Simulation summary

* Ti-Mn-Rh compound Ti₅MnRh₆ (P2/m, #10), neutral Ti vacancy (V_Ti) (next to 8 Rh and 4 Ti), 24-atom supercell, referenced to the pure elements: PBEsol formation energy 2.25 eV
* Ga₃Al₂P₅ (gallium aluminum phosphide) (Imm2, #44), (010) face, 9.6-Å-thick slab: HSE06 mean distance to the nearest neighbour 2.343 Å, distance between the film's outermost nuclei 8.088 Å, shortest distance between two atoms 2.320 Å
* Cs₂K₂Ta₃BiO₁₂ (Fmmm, #69): r²SCAN density 7.772 g/cm³, mean distance to the nearest neighbour 2.185 Å, lattice constant a 8.184 Å, lattice constant b 11.56 Å, lattice constant c 11.63 Å, mean distance from K to its 12 nearest neighbours 2.872 Å
* Nb4MnRuIr6 (C2/m): PBEsol+DMFT largest lasting moment of a d shell in the paramagnet 2.000 μB, largest instantaneous moment of a d shell 2.721 μB
* Mg2TeSe (P4/mmm): M06-SX (remark: doubtful: it includes the strain energy of another functional's geometry) energy of mixing from MgSe and MgTe in the Fm-3m structure 59.80 meV/atom
* Zr₄InGe (zirconium indium germanide) (P4/mcc, #124), Cd-on-In substitution (Cd_In), 25% Cd substitution: r2SCAN+D3(BJ)-ATM density of states within about 0.4 eV of the Fermi level 0.821 states/eV per atom
* BaO₄ (barium oxide) (C2/c, #15): mBEEF (remark: doubtful: it includes the strain energy of another functional's geometry) formation energy -1.19 eV per atom
* In₆P₄AsSb (P3m1, #156), neutral In vacancy (V_In) (site 1 of 6), 36-atom simulation cell: r²SCAN (remark: doubtful: the moment doesn't fit the electron count, so bands are partly filled on this k-mesh) theoretical gap between filled and empty levels 0.000 eV
* Ti₃SiO₈ (Immm, #71): rigid-ion Morse (force field) volume 9.9 Å³ per atom
* W6PtAl (Pm-3): r²SCAN formation energy -0.05 eV per atom
* Ti-Ag-Cu-Al compound TiAgCuAl (P4mm, #99): EAM (force field) shear modulus (Hill average) 31.62 GPa, Young's modulus (Hill average) 85.95 GPa, elastic constant C11 167.2 GPa, elastic constant C12 66.84 GPa, elastic constant C13 90.60 GPa, elastic constant C33 104.2 GPa
* W3S4Te2 (Cm), sheet, 2 layers: SevenNet-0+D3(BJ) (machine-learned potential) cleavage energy 0.60 J/m²
* InNiO3 (Pnma), (001) surface, 7.6 Å film: LDA (remark: doubtful) work function 6.05 eV
* Ba-Ir-Pt-Ga compound BaIrPtGa₂ (P4/nmm, #129): HSE06 (remark: doubtful: it includes the strain energy of another functional's geometry) formation energy -0.75 eV per atom
* MgCd4O5 (I4/m): MACE-MPA-0 (machine-learned potential) shear modulus (Hill average) 48.89 GPa, Young's modulus (Hill average) 129.7 GPa, elastic constant C11 182.3 GPa, elastic constant C12 93.56 GPa, elastic constant C13 95.57 GPa, elastic constant C33 189.8 GPa
* Ba5Sr5Mg2 (C2/m), neutral Sr vacancy (12-fold site), 36-atom cell: mBEEF density of states within about 0.4 eV of the Fermi level 1.315 states/eV per atom
* Mn-Al compound Mn₂Al₅ (R3̄m, #166), neutral Al vacancy (V_Al) (14-fold site), 28-atom simulation cell: PBEsol density of states within about 0.4 eV of the Fermi level 0.750 states/eV per atom
* CuAg₃Ge₂S₆ (P1, #1): PBEsol theoretical band gap 0.00 eV
* Fe-Os-Al compound FeOsAl₄ (Pmc2₁, #26): rMGGAC net magnetic moment 0.21 μB per atom
* Nb-Ir-Zn compound Nb₄Ir₅Zn (P4/mmm, #123): PBEsol theoretical band gap 0.00 eV
* TaNbWSi₆ (tantalum niobium tungsten silicide) (Fmm2, #42): MS0 density of states within about 0.4 eV of the Fermi level 0.250 states/eV per atom
* ZrTi₂N (zirconium titanium nitride) (Cmmm, #65), neutral Zr self-interstitial (Zrᵢ), 36-atom simulation cell: r2SCAN+rVV10 density of states within about 0.4 eV of the Fermi level 0.558 states/eV per atom
* Ti-Ag-Al compound Ti₂AgAl₃ (R3̄m, #166), neutral Ag vacancy (V_Ag), 24-atom simulation cell: r2SCAN+SOC density of states within about 0.4 eV of the Fermi level 0.503 states/eV per atom, largest orbital moment on one atom, in size 0.009 μB
* Ba-Zn-Sn compound Ba₃Zn₂Sn₂ (C2/m, #12), Sr-on-Ba substitution (Sr_Ba) (8-fold site), 1 out of 12: r2SCAN+SOC (remark: doubtful: it includes the strain energy of another functional's geometry) substitution energy 0.04 eV
* Ba₂RuO₂Se₂ (C2/m, #12), (010) face, 4.0-Å-thick slab: PBEsol largest spin moment on one atom 1.006 μB
* NiCuAl3, (11-20) film, about 8 Å thick, with Mg for the outermost Al: r²SCAN work function 3.47 eV
* Ti₂BN (Cmcm, #63), (001) face, 9.0-Å-thick slab: r²SCAN surface energy 2.95 J/m²
* GeSi₁₁ (P31m, #157), neutral Ge on the Si site (Ge_Si) (site 2 of 5), 36-atom simulation cell: r²SCAN theoretical widest gap near the Fermi level 0.596 eV, theoretical gap between filled and empty levels 0.596 eV
* Ca-V-Ga compound CaV₂Ga₄ (I4/mmm, #139): r²SCAN volume 16.2 Å³ per atom
* Ti₄InN₂S (P6̄m2, #187), neutral Ti vacancy (V_Ti) (site 2 of 2), 32-atom simulation cell: AM05 density of states within about 0.4 eV of the Fermi level 0.485 states/eV per atom
* Pt-Zn-Ga compound Pt₂ZnGa₂, (100)-cut slab, thickness t ≈ 14 Å (ordered-cell indices), In substitution at the outermost Ga sites: HISS theoretical band gap 0.00 eV
* SrHN (Cmcm): SevenNet-0 (machine-learned potential) (remark: doubtful: the cell is unstable against strain in DFT) bulk modulus 40 GPa